DFT results

N16NaSr7Ti4V4 (Cm, #8)
functional: r2SCAN meta-GGA
V/N: 14.0 Å³/atom